PBEsol gives Au3VSe4 [P-43m] (+0.75% biaxial strain in the (110) plane) a theoretical band gap of 0.5 eV. OFR2 gives TaIr₂In [I4/mmm, no. 139] a theoretical band gap of 0.0 eV. GW (G0W0 from PBEsol) gives K₆OTe₂ [P3̄m1, no. 164] a theoretical band gap of 2.7 eV. vdW-DF3-opt1 gives YPd2Ge2 [I4/mmm] a theoretical band gap of 0.0 eV.